PBEsol run on CuPtCo₂ (Pmmm, orthorhombic), (1 1 0)-oriented surface, 8.4 Å film finished: surface energy per unit area = 1.98 J m-2
PBEsol run on TaCrC₂ (R3̄m, rhombohedral), (101̄0)-oriented surface, 4.4 Å film finished: surface energy per unit area = 3.22 J m-2